First-principles data

a free-standing (001) film of 6 cation layers cut from α-PbO2-type (Pbcn) TiO2, indexed on a 4.5 × 5.5 × 4.9 Å cell, 2×1 cell, with 5 H2O taken up on each face per 50 Å² cell by PBEsol on r2SCAN+rVV10 geometries (remark: not checked against measurements; these methods wrongly put other TiO2 phases below rutile) -> energy with respect to bulk rutile (P42/mnm) and gas-phase H2O at 0 K -172.4 meV per cation, relative energy of the corresponding bulk phase (bulk rutile, P42/mnm, taken as zero) -23.0 meV per cation